Computed values

When tin sesquiselenide (R3̄c) is calculated with vdW-DF2, the formation energy is -0.27 eV/atom.
When As substituting for P (next to 2 Hf and 4 Zr) in HfZr3P4 (Pm-3m) (1 in 16) is calculated with HSE06 hybrid DFT, the DOS within ~0.4 eV of EF is 0.367 states/eV per atom.